{"formula": "Hf₂Pt₂Cu₂InAl", "sg": "P-4m2", "xc": "DFT-r2SCAN", "In quadrupolar coupling magnitude [MHz]": 11.9, "highest ν_NQR(In) [MHz]": 1.98, "zz component of the Al electric-field-gradient tensor in its principal axis system [×10²¹ V/m²]": 0.18, "EFG asymmetry parameter η at the Al site": 0.00, "Al quadrupolar coupling magnitude [MHz]": 0.624, "highest ν_NQR(Al) [MHz]": 0.187}
{"formula": "Heusler Au₂TiIn", "xc": "DFT-r2SCAN", "Drude plasma frequency [eV]": 3.84, "Fermi-surface rms average of vF [×10⁵ m/s]": 5.28, "ρ0λ product [×10⁻¹⁶ Ω m²]": 18.5}
{"formula": "Mg₄ZnSn", "sg": "R-3m", "xc": "DFT-r2SCAN", "ρλ product along the least favorable axis [×10⁻¹⁶ Ω m²]": 16.3}
{"formula": "ZnUO₄ (zinc monouranate)", "sg": "Cmmm", "xc": "r²SCAN shifted to the HSE06 gap", "index of refraction for a-polarized light (589 nm)": 2.31, "n (E ∥ b, λ = 589 nm)": 2.08, "c-axis refractive index at 589 nm": 2.34}